When the (101̄0) face of 2H-cuprous aluminate (#194) (12.3 Å slab) is calculated with HSE06, the ⟨dNN⟩ is 1.856 Å, the film thickness t from the outermost nuclear positions is 11.69 Å and the separation of the closest pair of atoms is 1.809 Å.
When the (110) face of Mo₈Ta (#139) (13.3 Å slab) is calculated with r²SCAN, the ⟨dNN⟩ is 2.686 Å, the film thickness t from the outermost nuclear positions is 11.10 Å and the separation of the closest pair of atoms is 2.655 Å.
When a slab cut parallel to the (101) plane of Mg₂PdSn₂ (~9 Å thick, indexed on the ordered crystal's axes, outermost Mg replaced by Cd) is calculated with GGA-PBEsol, the ⟨dNN⟩ is 2.701 Å, the thickness d from the bottommost to the topmost atom is 7.823 Å and the minimum distance d_min from a substitution site to any atom in the rest of the slab is 2.750 Å.
When the (10-10) surface of MgSc2N (P63/mmc) (11.1 Å film) is calculated with r²SCAN, the ⟨dNN⟩ is 2.401 Å, the film thickness t from the outermost nuclear positions is 9.880 Å and the separation of the closest pair of atoms is 2.111 Å.
When the (112̄0) face of BeSeTe₂Zn₂ (#156) (10.2 Å slab) is calculated with HSE06, the ⟨dNN⟩ is 2.405 Å, the film thickness t from the outermost nuclear positions is 9.072 Å and the separation of the closest pair of atoms is 2.130 Å.
We ran GGA-PBEsol on the (112̄0) face of AuBiSn (#156) (8.4 Å slab) and found that its ⟨dNN⟩ is 2.782 Å, its film thickness t from the outermost nuclear positions is 6.159 Å and its separation of the closest pair of atoms is 2.726 Å.
When the (11-20) surface of PdGaO2 (R-3m) (7.3 Å film) is calculated with r²SCAN, the ⟨dNN⟩ is 1.928 Å, the film thickness t from the outermost nuclear positions is 5.912 Å and the separation of the closest pair of atoms is 1.833 Å.
When a slab cut parallel to the (010) plane of Ni₂Sc₂Zn (~8 Å thick, indexed on the ordered crystal's axes, outermost Ni replaced by Co) is calculated with GGA-PBEsol, the ⟨dNN⟩ is 2.407 Å, the thickness d from the bottommost to the topmost atom is 6.912 Å and the minimum distance d_min from a substitution site to any atom in the rest of the slab is 2.146 Å.
When the (100) face of AlFe₆Ga₂ (#12) (7.9 Å slab) is calculated with r²SCAN (remark: doubtful: the cells may differ in a second way, such as a distortion that only some of them made, so their differences needn't come from the stated change), the ⟨dNN⟩ is 2.493 Å, the film thickness t from the outermost nuclear positions is 6.543 Å and the separation of the closest pair of atoms is 2.436 Å.
We ran r²SCAN on the (010) face of Mg₂NiRhSb₂ (#72) (6.2 Å slab) and found that its ⟨dNN⟩ is 2.653 Å, its film thickness t from the outermost nuclear positions is 3.391 Å and its separation of the closest pair of atoms is 2.636 Å.
We ran r²SCAN on the (001) surface of IrAl2 (Cmcm) (17.8 Å film) and found that its ⟨dNN⟩ is 2.481 Å, its film thickness t from the outermost nuclear positions is 15.58 Å and its separation of the closest pair of atoms is 2.386 Å.
When the (100) face of HfInPtRh (#119) (4.2 Å slab) is calculated with r²SCAN, the ⟨dNN⟩ is 2.734 Å, the film thickness t from the outermost nuclear positions is 2.845 Å and the separation of the closest pair of atoms is 2.643 Å.
We ran r²SCAN on the (110) surface of Cs2NaTiCl6 (Fm-3m) (10.9 Å film) and found that its ⟨dNN⟩ is 2.682 Å, its film thickness t from the outermost nuclear positions is 10.74 Å and its separation of the closest pair of atoms is 2.337 Å.
We ran r²SCAN on the (010) face of BaGe₂Ru₂ (#70) (13.1 Å slab) and found that its ⟨dNN⟩ is 2.583 Å, its film thickness t from the outermost nuclear positions is 11.76 Å and its separation of the closest pair of atoms is 2.348 Å.
We ran r²SCAN on the (110) surface of PtAg5 (P4/mmm) (8.0 Å film) and found that its ⟨dNN⟩ is 2.809 Å, its film thickness t from the outermost nuclear positions is 6.181 Å and its separation of the closest pair of atoms is 2.710 Å.
When the (001) face of RhTi (#63) (8.5 Å slab) is calculated with r²SCAN, the ⟨dNN⟩ is 2.534 Å, the film thickness t from the outermost nuclear positions is 6.527 Å and the separation of the closest pair of atoms is 2.473 Å.
We ran GGA-PBEsol on a (001) film of Ni8Ga2Sb (about 11 Å thick (on the ordered crystal's own axes), with Co for the outermost Ni) and found that its ⟨dNN⟩ is 2.424 Å, its thickness d from the bottommost to the topmost atom is 10.03 Å and its minimum distance d_min from a substitution site to any atom in the rest of the slab is 2.365 Å.
When the (101̄0) face of Pb₄S₂SeTe (#166) (5.0 Å slab) is calculated with HSE06, the ⟨dNN⟩ is 2.769 Å, the film thickness t from the outermost nuclear positions is 3.183 Å and the separation of the closest pair of atoms is 2.615 Å.
When the (001) face of C₂CsN₅ (#15) (15.0 Å slab) is calculated with r²SCAN, the ⟨dNN⟩ is 1.526 Å, the film thickness t from the outermost nuclear positions is 12.30 Å and the separation of the closest pair of atoms is 1.156 Å.
We ran r²SCAN on the (010) face of Al₆MoNb (#12) (9.7 Å slab) and found that its ⟨dNN⟩ is 2.650 Å, its film thickness t from the outermost nuclear positions is 7.811 Å and its separation of the closest pair of atoms is 2.528 Å.
When the (001) face of KNaO₆Ru₂ (#15) (6.8 Å slab) is calculated with GGA-PBEsol (remark: not the ground state), the ⟨dNN⟩ is 1.918 Å, the film thickness t from the outermost nuclear positions is 5.270 Å and the separation of the closest pair of atoms is 1.726 Å.
When the (100) surface of BaAg2SiS2Te2 (C2) (14.2 Å film) is calculated with r²SCAN, the ⟨dNN⟩ is 2.498 Å, the film thickness t from the outermost nuclear positions is 14.43 Å and the separation of the closest pair of atoms is 2.113 Å.
When the (100) face of B₂CoMo₂ (#71) (7.9 Å slab) is calculated with r²SCAN, the ⟨dNN⟩ is 2.046 Å, the film thickness t from the outermost nuclear positions is 6.226 Å and the separation of the closest pair of atoms is 1.643 Å.
We ran GGA-PBEsol on a slab cut parallel to the (100) plane of Co₂PtSi₂ (~13 Å thick, indexed on the ordered crystal's axes, outermost Co replaced by Ir) and found that its ⟨dNN⟩ is 2.359 Å, its thickness d from the bottommost to the topmost atom is 11.98 Å and its minimum distance d_min from a substitution site to any atom in the rest of the slab is 2.389 Å.